{"formula": "Pb2(BO3)Br", "sg": "P321", "xc": "r2SCAN", "average phonon frequency of the Pb atoms [cm^-1]": 82, "average phonon frequency of the B atoms [cm^-1]": 876, "average phonon frequency of the O atoms [cm^-1]": 456, "average phonon frequency of the Br atoms [cm^-1]": 64}
{"formula": "Sr2Fe3O3S2", "sg": "Pbam", "xc": "r2SCAN", "average phonon frequency of the Sr atoms [cm^-1]": 131, "average phonon frequency of the Fe atoms [cm^-1]": 170, "average phonon frequency of the O atoms [cm^-1]": 365, "average phonon frequency of the S atoms [cm^-1]": 215}
{"formula": "RhSb3S8", "sg": "R-3m", "xc": "r2SCAN+rVV10", "average phonon frequency of the Rh atoms [cm^-1]": 194, "average phonon frequency of the Sb atoms [cm^-1]": 131, "average phonon frequency of the S atoms [cm^-1]": 223}
{"formula": "NbZnLaBaO6", "sg": "P1", "xc": "r2SCAN", "average phonon frequency of the Ba atoms [cm^-1]": 120, "average phonon frequency of the La atoms [cm^-1]": 111, "average phonon frequency of the Zn atoms [cm^-1]": 165, "average phonon frequency of the Nb atoms [cm^-1]": 255, "average phonon frequency of the O atoms [cm^-1]": 379}
{"formula": "Mn3Mg8O11", "sg": "R-3m", "xc": "r2SCAN+U", "average phonon frequency of the Mg atoms [cm^-1]": 340, "average phonon frequency of the Mn atoms [cm^-1]": 199, "average phonon frequency of the O atoms [cm^-1]": 421}
{"formula": "VInBaF6", "sg": "P3m1", "xc": "r2SCAN+U", "average phonon frequency of the Ba atoms [cm^-1]": 82, "average phonon frequency of the In atoms [cm^-1]": 63, "average phonon frequency of the V atoms [cm^-1]": 319, "average phonon frequency of the F atoms [cm^-1]": 243}
{"formula": "CrNa2Cl4", "sg": "P21/c", "xc": "r2SCAN+U", "average phonon frequency of the Na atoms [cm^-1]": 137, "average phonon frequency of the Cr atoms [cm^-1]": 176, "average phonon frequency of the Cl atoms [cm^-1]": 158}
{"formula": "Y2SnSe4", "sg": "C2/m", "xc": "r2SCAN+rVV10", "average phonon frequency of the Y atoms [cm^-1]": 139, "average phonon frequency of the Sn atoms [cm^-1]": 75, "average phonon frequency of the Se atoms [cm^-1]": 127}